HSE06 ΔSCF on r²SCAN+rVV10 geometries gives a surface Hf atom (bonded to 7 O; 3.3 Å below the surface's top heavy atom; one of 2 alike) of a-HfO2 functionalized with OH at 6.7 groups/nm² (remark: its lab check passed, but had no case like this; one small patch, and a learned potential made the glass; less sure for a transition metal in a compound) a core-level Hf 4f7/2 binding-energy shift (relative to the substrate's own line) of 0.22 eV.